Calculated properties

Cu2AlSe3 (space group Cc) by r2SCAN -> free path beyond which half of the heat is carried at 300 K by the Boltzmann equation in r2SCAN 150.7 nm, share of the heat-carrying phonons' scattering that is by four-phonon collisions at 300 K by the Boltzmann equation in r2SCAN 14.0 %
SrCoRuO5 (space group P21/c) by r2SCAN+U -> largest atomic moment 1.78 μB, magnetisation 0.00 T, lead of parallel spins over the best other order -42 meV per magnetic atom
GeO (space group P2_12_12_1) by DD-r2SCANH with spin-orbit coupling -> theoretical band gap 1.96 eV
Li3Al2CrO6 (lithium aluminum chromium oxide) (space group C2/m) by r2SCAN+U -> formation energy -2.83 eV/atom
LiTaO2 (lithium tantalum oxide) (space group P6_3/mmc) by r2SCAN, from the elastic constants -> longitudinal sound speed of a polycrystal 5.89 km/s, shear sound speed of a polycrystal 3.51 km/s, Debye temperature from the elastic constants 528 K
Ti2AlN (titanium aluminum nitride) (space group P6_3/mmc) by r2SCAN -> spin polarisation of the current, negative for the minority spin 0.00 %, lowest plasma frequency of any direction 3.54 eV, highest plasma frequency of any direction 4.14 eV, resistivity times mean free path 13.8 10⁻¹⁶ Ω m², resistivity times mean free path, along the best axis 13.6 10⁻¹⁶ Ω m², resistivity times mean free path, along the worst axis 14.2 10⁻¹⁶ Ω m²
Ta3Si2 (space group P4/mbm) by r2SCAN, from the optical spectrum -> plasma energy of the free electrons 4.26 eV
wolframite-type MgWO4 (space group P2/c) by HSE06 -> electronic permittivity 3.89, lowest optical vibration at Γ 97 cm⁻¹, highest vibration at Γ, with the longitudinal shift 945 cm⁻¹
Ga2GeSe (space group I-42d) by HSE06 -> complexity factor of the electrons in HSE06 0.9, electron mass in HSE06, in the lightest direction 0.07 mₑ, electron mass in HSE06, in the heaviest direction 0.07 mₑ, least vertical distance from the electrons' band to the next, near its edge, in HSE06 0.82 eV, assured complexity factor of the electrons in HSE06 0.9, assured density-of-states mass of the electrons in HSE06 0.07 mₑ
hexagonal Mn5Si3 (space group P6_3/mcm) by r2SCAN -> bulk modulus 147 GPa
RbAgHfTe3 (rubidium silver hafnium telluride) (space group P2_1/m) by r2SCAN+rVV10 -> lattice thermal conductivity along a at 300 K by the Boltzmann equation in r2SCAN 0.60 W/(m K), lattice thermal conductivity along b at 300 K by the Boltzmann equation in r2SCAN 1.64 W/(m K), lattice thermal conductivity along c at 300 K by the Boltzmann equation in r2SCAN 0.75 W/(m K), free path beyond which half of the heat is carried at 300 K by the Boltzmann equation in r2SCAN 23.1 nm, mean lattice thermal conductivity with one isotope of each element at 300 K by the Boltzmann equation in r2SCAN 1.07 W/(m K), share of the heat-carrying phonons' scattering that is by four-phonon collisions at 300 K by the Boltzmann equation in r2SCAN 9.0 %
Ta5NbC6 (space group C2/m) by r2SCAN -> ratio of the second-greatest to the greatest of the three principal plasma energies 0.98, share of sunlight that a flat surface absorbs 31 %, transmittance of daylight through a film 10 nm thick 46 %, plasmonic quality −ε1/ε2 at 633 nm 0.93, reflectance at 633 nm 65 %, contrast of the reflectance between polarisations at 633 nm 1 points
α-VNaO2 by r2SCAN+U -> magnetic moment 0.00 μB/atom
Ga2BP3O12(0001) surface (space group P6_3/m) by r2SCAN -> surface energy 0.75 J/m2
intermetallic ZrRhCu (space group Cmcm) by r2SCAN with the coupling to phonons -> Sommerfeld coefficient γ in r2SCAN 6.47 mJ/(mol K²)
NbCu3Te2Se2 (space group Cmm2) by r2SCAN -> theoretical band gap 1.15 eV